Computed values

| compound | symmetry | functional | remark | formation energy from the elements [eV atom⁻¹] |
|---|---|---|---|---|
| cubic PtIn₄ intermetallic | Im3̄m, cubic | GGA-PBEsol | - | -0.09 |
| trigonal Ge₃TeSSe₄ | P3m1, trigonal | LDA | - | -0.14 |
| trigonal W₃SnS₃Se₅ | P3m1, trigonal | MACE-MPA-0 (machine-learned potential) | doubtful: it includes the strain energy of another functional's geometry | -0.42 |
| orthorhombic CBrF₃ (bromotrifluoromethane) | Cmc2₁, orthorhombic | SevenNet-l3i5+D3(BJ) (machine-learned potential) | - | -1.41 |
| monoclinic nickel titanium telluride (NiTi₂Te₄) | C2/m, monoclinic | PET-OMat-S (machine-learned potential) | - | -0.58 |
| tetragonal francium cesium platinum hydride (FrCsPtH₂) | P4/mmm, tetragonal | HSE06 | - | -0.33 |
| hexagonal manganese molybdenum phosphide (MnMoP₂) | P6₃/mmc, hexagonal | HSE06 | doubtful | -0.53 |
| rhombohedral magnesium zinc selenide (Mg₄ZnSe₅) | R3m, rhombohedral | r²SCAN | - | -1.34 |
| tetragonal Cu₂KPO₄ | I4̄2m, tetragonal | RPA@r²SCAN | - | -1.68 |
| orthorhombic Ru₅Al₆ intermetallic | Immm, orthorhombic | r²SCAN | - | -0.63 |
| rhombohedral GaSb₂Se | R3m, rhombohedral | SevenNet-l3i5 (machine-learned potential) | - | -0.15 |
| trigonal TiNbMn₄ intermetallic | P3̄m1, trigonal | SevenNet-0 (machine-learned potential) | - | -0.27 |